{"compound": "CuAu-ordered InAlAs2", "space_group": "P-4m2", "system": "(001) surface, ending in half a plane of In over As, from the bulk band edges", "method": "HSE", "VBM depth below vacuum [eV]": 4.96}
{"compound": "(01-12) rhombohedral Al2(CN2)3 surface", "space_group": "#167", "system": "N-terminated, with C beneath, from the bulk band edges", "method": "r²SCAN", "VBM depth below vacuum [eV]": 7.11}
{"compound": "(001) tetragonal Mg2CdZn2Te5 surface", "space_group": "#119", "system": "terminated by half a layer of Zn, with Te and Mg beneath, from the bulk band edges", "method": "HSE", "VBM depth below vacuum [eV]": 5.78}
{"compound": "(110) orthorhombic MgAlON surface", "space_group": "#29", "system": "AlN-terminated, with MgO beneath, from the bulk band edges", "method": "HSE", "VBM depth below vacuum [eV]": 6.10}